formula; space group; system; theory; remark; surface energy γ [J/m2]
lanthanum iridium selenide La5IrSe4; I4/m; (1 1 0) surface; r2SCAN; -; 0.71
Ca2AgSbO6; P21/m; (120) surface; r2SCAN+rVV10; -; 1.45
scandium manganese silicide ScMnSi; P-62m; (21-30) surface; r2SCAN; -; 1.78
calcium titanium oxide CaTiO3; R-3; (01-12) surface; r2SCAN; -; 0.95
intermetallic Ti2RhAl(1 0 1) surface; I4/mmm; -; r2SCAN; -; 1.93
strontium gold antimonide Sr2AuSb; Fm-3m; (3 3 1) surface; r2SCAN+rVV10; -; 0.70
magnesium aluminum silicide MgAlSi; Pnma; (0 1 3) surface; r2SCAN; -; 0.73
Y12Si5S28; P1; (011) surface; r2SCAN+rVV10; -; 0.78
Sc3Sb2Se; Immm; (010) surface; r2SCAN; -; 0.54
CoNdAsH(2 0 1) surface; P4/nmm; -; r2SCAN; -; 1.29
Ta3Pd7Au2; I4/mmm; (118) surface; r2SCAN; -; 1.99
strontium tin oxide Sr2SnO4; Pbam; (1 0 1) surface; r2SCAN; -; 0.81
yttrium copper antimonide Y3Cu3Sb4; I-43d; (1 0 0) surface; r2SCAN+rVV10; may be polar; 1.34
CaPt4Si2; Pnma; (102) surface; r2SCAN; perhaps lowered by a distortion; 1.13
InBF4(2 1 1) surface; Pnma; -; r2SCAN+rVV10; perhaps lowered by a distortion; 0.17
lanthanum molybdenum oxide LaMoO4; P21/c; (0 2 1) surface; r2SCAN; may be polar; 0.80
AlSbI6(3 1 -1) surface; C2/m; -; r2SCAN+rVV10; -; 0.12
magnesium zirconium nitride MgZr2N3; Pnma; (2 0 3) surface; r2SCAN; -; 1.42
niobium telluride Nb5Te4; I4/m; (1 1 0) surface; r2SCAN; -; 0.36
magnesium mercury tin arsenide MgHgSn2As4; I-4; (1 0 0) surface; r2SCAN+rVV10; perhaps lowered by a distortion; 0.68
intermetallic Fe5Sn(1 1 1) surface; Cmmm; -; r2SCAN; -; 1.77
Ag2SnTe3; Cc; (001) surface; r2SCAN; -; 0.30
K2SO3; P-3m1; (01-11) surface; r2SCAN; -; 0.34
Al4SiC4; Pnma; (102) surface; r2SCAN; -; 2.04